Calculated properties

amorphous In-Ga oxide (In:Ga = 1:1), nearest metal to an H on metal at interstitial H (charge -1) by LAK on r²SCAN geometries (remark: such values missed their lab check; a learned potential made the glass; some sites include a lasting rearrangement of the glass; most sites probably have a lower form) -> average absolute value of e²qQ/h (C_Q) for ⁷¹Ga at 20 such sites occupied by gallium 19.2 MHz, smallest magnitude of the ⁷¹Ga quadrupole coupling constant C_Q over 20 sites where the metal is Ga 9.5 MHz, ⁷¹Ga nuclear quadrupole coupling constant C_Q (largest absolute value, 20 sites with Ga in that position) 30.2 MHz, standard deviation (1σ) of the magnitude of the ⁷¹Ga quadrupolar coupling constant C_Q over 20 sites where that atom is Ga 6.6 MHz, mean absolute ⁷¹Ga quadrupolar coupling constant C_Q for the 7 GaO_3H_1 sites 22.4 MHz, mean absolute ⁷¹Ga quadrupolar coupling constant C_Q for the 12 GaO_4H_1 sites 17.5 MHz
amorphous Ga-Zn oxide (Ga:Zn = 1:1), metal atom (of those within 4 Å) whose 1s level changes most at an O vacancy (charge +2) by HSE06 on r²SCAN geometries (remark: such values missed their lab check; a learned potential made the glass; some sites include a lasting rearrangement of the glass) -> average absolute value of e²qQ/h (C_Q) for ⁷¹Ga at 9 such sites occupied by gallium 37.5 MHz, smallest magnitude of the ⁷¹Ga quadrupole coupling constant C_Q over 9 sites where the metal is Ga 18.0 MHz, ⁷¹Ga nuclear quadrupole coupling constant C_Q (largest absolute value, 9 sites with Ga in that position) 63.7 MHz, standard deviation (1σ) of the magnitude of the ⁷¹Ga quadrupolar coupling constant C_Q over 9 sites where that atom is Ga 18.8 MHz
a-InGaZnO (In:Ga:Zn = 1:2:1), metal with a share of the trapped electrons at an O vacancy (charge 0) by r²SCAN (remark: such values missed their lab check; a learned potential made the glass; some sites include a lasting rearrangement of the glass) -> ⁷¹Ga nuclear quadrupole coupling constant C_Q (largest absolute value, 38 sites with Ga in that position) 33.6 MHz, standard deviation (1σ) of the magnitude of the ⁷¹Ga quadrupolar coupling constant C_Q over 38 sites where that atom is Ga 6.2 MHz, mean ⁷¹Ga quadrupolar coupling strength C_Q (magnitude) over 35 sites bonded to 3 O 19.0 MHz, mean ⁷¹Ga quadrupolar coupling strength C_Q (magnitude) over 3 sites bonded to 4 O 22.0 MHz